Calculated properties

Formula, System, Method, Remark, Result
"bare W(110) vs. amorphous Si₃N₄ (4.3 nm⁻² NH₂, 4.3 nm⁻² NH)", "initial uptake of MoCl5 after the inhibitor 1-hexene (100 Pa; a layer with a one-molecule gap in each cell wherever it stays), P_prec = 10 Pa", transition-state theory on rev-vdW-DF2//r2SCAN+rVV10 (no better than guessing on published processes), "this method missed its lab check on sticking probabilities; first steps on ideal surfaces, not a film's selectivity; one patch of a glass that a learned potential made; the slab has a lower form; this approach missed its lab check on selectivity; uptake on Si3N4 may be too high; uptake on W(110) is rough", log10 of the uptake rate ratio of W(110) to Si₃N₄ at 250 °C 0.0; log10 of the uptake rate ratio of W(110) to Si₃N₄ at 400 °C -0.2
amorphous In-Ga-Zn-O (In:Ga:Zn = 1:3:2), "O atom (neighbours Ga at 1.86 Å (which has 4 O), Ga at 1.99 Å (4 O), Zn at 2.00 Å (4 O), In at 2.38 Å (5 O); 2.38 Å from the defect) at an O vacancy holding one H (charge +1; as H on metal; the missing O was bonded to 2 In and 1 Ga; nearest metals Ga at 1.8 Å, In at 2.1 Å, In at 2.2 Å, Ga at 3.1 Å and Ga at 3.2 Å)", r2SCAN ΔSCF, "not checked against measurements; a learned potential made the glass; without the cell's charged background, about 0.2 eV higher per unit of positive charge", O 1s binding energy relative to the average for oxygen in the defect-free film 0.55 eV